Computed values

When ordered Hf$_{0.5}$Zr$_{0.5}$Ni$_3$ (space group P$\bar{6}$m2, No. 187) (+2% [11$\bar{2}$0] uniaxial strain) is calculated with PBE, the atomic volume is 13.2 Å³/atom.
When L12 Fe$_3$Ga is calculated with PBEsol (remark: doubtful), the near-Fermi-level density of states (DOS, window half-width ≈ 0.2 eV) is 0.452 states/eV per atom and the spin polarisation near the Fermi level is -26.28 %.
When Sn$_4$Ge$_3$C$_3$ (space group Imm2, No. 44) is calculated with PBEsol, the near-Fermi-level density of states (DOS, window half-width ≈ 0.2 eV) is 0.251 states/eV per atom.
When K$_3$FeCo$_2$F$_9$ (space group P6$_3$/mmc, No. 194) is calculated with PBE+U, the length of lattice vector a is 5.961 angstrom and the unit-cell parameter c is 14.52 angstrom.
We ran PET-OMat-S (machine-learned potential) on FeCoPd$_2$ (space group Fm$\bar{3}$m, No. 225) (remark: doubtful: the cell is unstable against strain in DFT) and found that its stiffness matrix element C11 is 108.3 GPa, its stiffness matrix element C12 is 200.1 GPa and its stiffness matrix element C44 is 90.38 GPa.
When a two-dimensional crystal of Ti$_2$N$_2$FBr (ε$_{biax}$ = +1% in plane) is calculated with HSE06 (remark: doubtful), the electron affinity χ is 5.59 eV.
When Cs$_4$CdNi$_3$F$_{12}$ (space group R$\bar{3}$m, No. 166) (+3.6% biaxial strain in (0001), no Poisson relaxation) is calculated with r2SCAN, the total magnetic moment per atom is 0.30 Bohr magnetons per atom.
We ran PBE on Tb$_2$FeGe$_4$ (space group Cmcm, No. 63) and found that its atomic volume is 20.0 Å³/atom.
We ran LDA on Sn$_3$GeSi$_2$N$_8$ (space group Pm, No. 6) ((100)-plane biaxial strain: -0.75%) and found that its theoretical smallest valence-to-conduction band gap at the same k-point is 1.507 eV.
We ran LDA (VWN) on chromium dibromide (space group C2/m, No. 12) (remark: not the ground state) and found that its largest single-site spin moment (m$_{max}$) is 3.544 Bohr magnetons.
We ran PBE+U on Na$_2$CrNiO$_4$ (space group Imma, No. 74) and found that its largest single-site spin moment (m$_{max}$) is 2.330 Bohr magnetons.
When Mg$_2$CaSn$_2$S$_5$ (space group I4/mmm, No. 139) is calculated with PET-OMat-S (machine-learned potential), the formation energy is -1.10 eV atom⁻¹.